DFT results

Compound & Symmetry & Case & Method & Remark & Result \\
\hline
ZnCdTe2 & I-42d & - & DFT (PBE) & doubtful: it includes the strain energy of another functional's geometry & formation enthalpy -0.45 eV per atom \\
(11$\bar{2}$0) BaAlSi surface & P$\bar{6}$m2, No. 187 & thickness t = 6.4 Å & DFT (LDA) & doubtful: it includes the strain energy of another functional's geometry & specific surface energy 0.97 J/m^2 \\
CoTiO$_{3}$ (cobalt titanium trioxide) & R$\bar{3}$, No. 148 & (0001) slab, thickness t = 13.8 Å & WC & doubtful: it includes the strain energy of another functional's geometry & specific surface energy 1.16 J/m^2 \\
Ga3Al2P4As & Imm2 & - & DFT (PBE) & - & lowest optical phonon frequency at Γ (imaginary shown as negative) 76.04 1/cm; mean high-frequency relative permittivity 10.04; n$_{avg}$ (long-wavelength limit, mean over directions) 3.168 \\